Crystal; Space group; System; Method; Remark; Result
interstitial O at the Σ9 (221)[1-10] symmetric tilt grain boundary in CsCl-type NiAl; -; one solute atom per 0.74 nm²; PBEsol; "not checked against measurements; the cut leaves faces that lie above the crystal's plain ones"; Rice-Wang ΔW_sep per solute, most favorable free-surface site on either side of the fracture (< 0 embrittling) -1.18 eV
clean c-TaN(100) with a distorted structure; -; "surface Ta atom (bonded to 5 N, and to Cl of the adsorbate; 0.6 Å below the adsorbate-free surface's top heavy atom; one of 3 alike) beside reacted InCl3 (split into Cl2In (on Ta) and Cl (on Ta)), surface concentration Γ = 0.65 nm⁻²"; RPBE ΔSCF on r2SCAN+rVV10 geometries; "its lab check passed, but had no case like this; the thin slab distorts; the surface is metastable, as it has a lower form; the slab is probably too thin, so it may be 0.4 eV off; other products may be lower"; tantalum 4f7/2 core-electron binding energy shift (ΔCEBE) from the same level in the substrate 0.01 eV
tetragonal barium titanate; P4mm; Li interstitial defect; r2SCAN; the perfect host is probably unstable at 0 K; nearest-neighbour Li–O distance, charge state +1 1.91 Å
amorphous 3:2:1 indium-gallium-zinc oxide; -; "O atom (bonded to 2 In and 1 Ga; 3.99 Å from the defect) at interstitial H (charge +1; as a hydroxyl; nearest metals Ga at 2.4 Å, In at 2.6 Å, Ga at 2.7 Å, Ga at 2.7 Å and In at 3.2 Å)"; r2SCAN; "not checked against measurements; a learned potential made the glass; without the cell's charged background, about 0.2 eV higher per unit of positive charge; with the core hole its sign may differ"; "O 1s binding energy shift without final-state effects, relative to the O average in the defect-free film -0.68 eV; O 1s binding energy shift in the initial-state approximation, relative to the same atom without the defect 0.12 eV"
ferroelectric lithium niobate; -; Ag replacing Nb; r2SCAN; -; "nearest-neighbour Ag–O distance, charge state +6 1.96 Å; off-center displacement of Ag (charge state +6) 0.31 Å; nearest-neighbour Ag–O distance, charge state +4 1.97 Å; off-center displacement of Ag (charge state +4) 0.31 Å; nearest-neighbour Ag–O distance, charge state +3 1.95 Å; off-center displacement of Ag (charge state +3) 0.27 Å"
bixbyite (Ia-3) In2O3 with a hydroxylated (111) face carrying bridging OH at an areal density of 3.4 nm⁻²; -; "C atom (in CH4GaO; bonded to 3 H and Ga) of the adsorbed product of the step O-GaMe2* + H2O → O-GaMe(OH)* + CH4 (earlier: GaMe3 binds at O-H and loses Me as CH4), surface concentration Γ = 0.56 nm⁻²"; r2SCAN ΔSCF on r2SCAN+rVV10 geometries; "its lab check passed, but had no case like this; the product may have lower forms"; C 1s binding energy (referenced to the vacuum level of the adsorbate-free surface, calibrated to one measured line) 288.42 eV
indium zinc oxide (amorphous, 1 In per 2 Zn); -; O atom (bonded to 1 In and 3 Zn at 2.06 to 2.20 Å), undefected host, quenched structure no. 7; HSE06 on r2SCAN geometries; "such values missed their lab check; a learned potential made the glass"; ¹⁷O quadrupolar coupling constant C_Q 4.93 MHz
molybdenum; Im-3m; Mn_Mo-H_i pair, 108-site supercell, pair separation 3.62 Å, 1 common host neighbor, H coordinated by 4 Mo; RPBE on rescaled r2SCAN geometries; "not checked against measurements; the functionals find different magnetic states"; E_bind (> 0 attractive, < 0 repulsive) 0.028 eV
layered hexagonal (held flat) ZnS with Mg on 8.33% of the cation sites; -; stress-free, one quasi-random Zn44Mg4S48 cell; r2SCAN+rVV10; -; "average volume per cation 39.27 Å^3; axial ratio 1.453"
Si–Ge bond oxidation in Si(GeH3)(OH)2-GeH3 (SiGe cluster model) by aqueous H2SO5; -; stepwise oxidation mechanism, with 3 additional explicit waters, etchant as a preformed complex at 1 M; LC-ωPBE-D3(BJ)/SMD//B3LYP-D4; this method missed its lab check; "G(reactant complex) − G(separated reactants) at 25 °C 8.6 kJ mol⁻¹; G_rel of the Si–O bond-forming, H-transfer transition state TS1 (25 °C, zero at separated reactants) 54.5 kJ mol⁻¹; free energy ΔG of the reaction intermediate referenced to infinitely separated reactants (adduct, 25 °C) 47.1 kJ mol⁻¹; free energy of the second TS referenced to infinitely separated reactants (Ge–O forms, Si–Ge breaks, O–O breaks, 2 H transfers) at 25 °C 89.6 kJ mol⁻¹; G(product complex) − G(separated reactants) at 25 °C -474.1 kJ mol⁻¹"
reaction AlH2(N(CH3)2)* → AlH2* + N(CH3)2* on Al-terminated D023-ZrAl3(110); -; -; r2SCAN+rVV10//rev-vdW-DF2; this method puts whole depositions too far uphill; reaction energy with each species adsorbed separately 0.05 eV
aluminum nitride; -; Ta replacing Al, charge +1, spin 1/2, about Cs symmetry, nucleus: Al with 4 N at 1.88 to 1.91 Å, 3.26 Å from the atom with the most spin; DD-PBE0 on HSE06 geometries; -; "aluminum-27 nuclear quadrupole coupling eQV_zz/h 2.07 MHz; atomic spin population (Voronoi partitioning) 0.013 electrons"
(2×2)-O/Ru(0001) (0.25 ML, hcp hollow); -; C atom (bonded to 2 H and 2 F) of intact adsorbed CH2F2, surface concentration Γ = 0.99 nm⁻²; PBEsol ΔSCF on r2SCAN+rVV10 geometries; not checked against measurements; vacuum-referenced C 1s binding-energy shift (work function of the adsorbate-free surface added) vs. gas-phase CH2F2 (C bonded to 2 H and 2 F) -1.95 eV
free-standing Hf0.5Zr0.5O2 slab (parent phase: tetragonal P42/nmc, orientation: (101), cation layers: 6); -; Miller indices for a 3.6 × 3.6 × 5.2 Å cell, alternating Hf and Zr planes, unpassivated, 1 Zn_Hf + 1 V_O per 45 Å² cell, dopants in the subsurface cation layer; r2SCAN on r2SCAN+rVV10 geometries; "not checked against measurements; the doped film is only metastable"; "Zn incorporation energy (source: wurtzite ZnO, sink: monoclinic HfO2) 0.388 eV per Zn; change in the vacuum level difference across the slab relative to the undoped slab (surface closer to the dopants minus surface farther away) -0.90 eV"
α-alumina; R-3c; W replacing Al, spin magnetic moments of 1 and 2 μB in charge states +2 and +1, respectively; HISS; a lower state was found; "ΔQ (+2/+1) 1.12 amu^½ Å; ΔR_max between charge states +2 and +1 0.12 Å"
α-cristobalite SiO2(101) with 4.9 × 10¹⁴ F atoms per cm²; -; "etch step (*O)SiF3 + Cl(g) → *O• + SiClF3(g) (Cl• breaking the last Si-O back bond, from the Si side; once the site has reacted with 2 HF), simulation cell with a 1.63 nm² cross-section parallel to the surface"; HSE06-D3(BJ)//r2SCAN+rVV10 with a CCSD(T) cluster correction; not checked against measurements; energy to desorb the gaseous product 0.37 eV
Si3Ge (P-4m2) with Bi on 3.12% of the Ge sites (3.8×10²⁰ cm⁻³); -; ordered alloy, periodic array of neutral dopants, at the undoped r2SCAN lattice, no spin-orbit coupling; TASK on r2SCAN geometries; "the same calculation in HSE06 missed its lab check; the sampled k-points may miss some valleys"; "electron optical effective mass 0.415 m_0; intraband plasma frequency 1.12 eV"
extra O atom at an interstitial site near the amorphous Al2O3/amorphous SiO2 interface; -; 5.6 Å into the amorphous SiO2 from interface 1, bonded to 1 O + 1 Si at charge +1, bonded to 2 Si at charge -2, Fermi level at the VBM of amorphous Al2O3, against O2 molecules; HSE06; "one site in one model; not checked against measurements"; E^f (q = -2) 7.24 eV
4H-silicon carbide; P6_3mc; Si antisite on the C site complexed with S replacing C, 4H polytype, charge +2, C1 symmetry, atom: the defect's Si, with 4 Si as neighbours; r2SCAN; -; "highest local vibrational mode (LVM) frequency with only this atom allowed to move 547 1/cm; Einstein wavenumber along the intermediate principal axis (all other atoms fixed) 531 1/cm; lowest principal Einstein frequency of the atom with the rest of the lattice held fixed 485 1/cm"
the reaction Al(CH3)2Cl* → Al(CH3)2* + Cl* on Al/Sc-terminated Al3Sc(111) precovered with 5.2 I per nm²; -; 1.16 nm² cell; harmonic transition-state theory on r2SCAN+rVV10//rev-vdW-DF2; "the same calculation in rev-vdW-DF2 missed its lab check on clean surfaces' barriers; the saddle has no imaginary mode on a rigid slab; any barrier to entering the layer is left out; may be too fast, as any rise to the separated fragments isn't counted"; log10 of the reactive uptake coefficient at 300 °C, excluding site blocking by the layer -1.5
cubic Y2O3; Ia-3; Al on Y's site next to interstitial O, charge -2, C1 symmetry, local vibrational mode: the 4th highest of 5; r2SCAN; may lie within the host's longitudinal optical band; "fraction of the mode's kinetic energy on one O atom 1.83 Å from the defect Al atom 0.37; fraction of the mode's kinetic energy on one O atom 1.80 Å from the defect Al atom 0.15; fraction of the mode's kinetic energy localized on the defect's Al atom 0.09; kinetic energy distribution (KED) fraction of the mode for O at 2.55 Å from the defect O (higher-share atom of 2) 0.07; kinetic energy distribution (KED) fraction of the mode for O at 2.55 Å from the defect O (lower-share atom of 2) 0.06; fraction of the mode's kinetic energy on one O atom 1.79 Å from the defect Al atom 0.03"
silicon; -; Cu interstitial defect complexed with a Sn substitutional, charge 0, spin 1/2, about C2v symmetry, nucleus: Si with 3 Si at 2.34 to 2.37 Å, 1 Cu at 2.44 Å and 1 Sn at 2.59 Å, 2.44 Å from the atom with the most spin, mean of 2 alike; r2SCAN on HSE06 geometries; probably depends on the cell's size; atomic spin population (Voronoi partitioning) 0.015 electrons
gaseous SnH2; -; name: tin dihydride; G0W0@ωB97X-D3(BJ)//ωB97X-D3(BJ); -; E_B of occupied level 1 (numbered from the HOMO, degenerate levels grouped) 8.9 eV
individual manganese atom adsorbed on the (111) surface of iridium under an equibiaxial compressive strain of 1.5%; -; -; transition-state theory on RPBE with r2SCAN+rVV10's prefactor; not checked against measurements; "rate constant k_hop(25 °C) per path, easiest direction 4.7e+09 s⁻¹; rate constant k_hop(100 °C) per path, easiest direction 1.6e+10 s⁻¹; rate constant k_hop(250 °C) per path, easiest direction 6.8e+10 s⁻¹"
the reaction CCHCHCHC* → CHCHCHC* + C* on Mo/Si-terminated tetragonal MoSi2(110); -; -; RPBE//rev-vdW-DF2; not checked against measurements; reaction energy with each species adsorbed separately 0.25 eV
bare Pt(111) surface; -; ordered monolayer of the phosphonic acid C10H6F17O3P (R-PO(OH)2 → RPO3H* + ½ H2, R = 1H,1H,2H,2H-perfluorodecyl), 1-molecule cell, 2.5 molecules/nm²; r2SCAN+rVV10 on rev-vdW-DF2 geometries; "this kind of calculation missed its lab check; such changes were mostly too negative"; Φ_coated − Φ_uncoated -0.09 eV
Al(111)-supported Re4 cluster; -; minimum-energy geometry found, adsorbate–surface reaction allowed; r2SCAN+rVV10; "this method missed its lab check; includes a reaction with the surface; rests on an intact structure that is metastable against reacting with the surface"; adatom detachment energy (one atom, final state an isolated adatom) 7.07 eV
gallium aluminum antimonide (GaAlSb2); P-4m2; N interstitial defect, alloy with an ordered atomic arrangement; HSE06; "a lower state may be missing; this method missed its lab check"; "highest stable defect charge state 0.00 e; lowest stable charge state -1 e"
cuprite (cuprous oxide); -; O vacancy complexed with Mg replacing Cu, ground-state configuration in each charge state; HSE06; not checked against measurements; "trace of the relaxation volume tensor for q = -1, E_F at the VBM -24.7 Å^3; relaxation volume of the defect with charge -1, electron chemical potential at the CBM -28.6 Å^3; min. slope of formation energy vs. (001) biaxial tensile strain across orientational variants of the defect, q = -1, E_F = VBM -38 meV/%; (dE_f/dε_∥)_max over orientations, (001) biaxial strain, tension positive, q = -1, E_F = E_VBM 107 meV/%; rate of change of the formation energy with uniaxial-stress tensile strain along [110], q = -1, Fermi energy at the valence band edge, lowest value over orientations -51 meV/%; maximum strain derivative of the defect formation energy over orientations, uniaxial tension along [110], charge state -1, Fermi level at the VBM 81 meV/%"
HZO; Pc; H interstitial defect complexed with an O vacancy, O position, neighbour shell 2 Hf + 2 Zr averaging 2.19 Å, spin moment 0 μB at q = -1, 1 μB at q = -2, metastable at q = -2; DD-r2SCAN + one-dimensional multiphonon theory with HSE06 coupling; "from an extrapolated curve; such values missed their lab check badly, and real capture can be far faster"; σ_n (direct multiphonon, 300 K, q = -1) 4.9e-16 cm²
amorphous 2:1:2 indium-gallium-zinc oxide; -; "In atom (bonded to 7 O; 3.79 Å from the defect) at an O vacancy holding one H (charge +1; as H on metal; the missing O was bonded to 1 Ga and 3 Zn; nearest metals Zn at 2.0 Å, Zn at 2.2 Å, Ga at 2.3 Å, Zn at 2.7 Å and Zn at 3.3 Å)"; HSE06 on r2SCAN geometries; "such values missed their lab check, which had only other elements; a learned potential made the glass"; ¹¹⁵In C_Q -92 MHz
formation of Rh(1,5-COD)* and cyclo[C(CHCH3)CHCHCHCH]* from Rh(cyclo[C(CHCH3)CHCHCHCH])(1,5-COD)* on Rh(211); -; cod: 1,5-cyclooctadiene; harmonic transition-state theory on RPBE//rev-vdW-DF2; "a bond is so stretched that an adsorbate may be little more than its pieces; an adsorbate's ring lies on the surface, and has nearly left its metal"; "log10 k_f(200 °C) in s⁻¹ 10.0; log10 k_f(300 °C) in s⁻¹ 10.4; log10 k_f(400 °C) in s⁻¹ 10.7"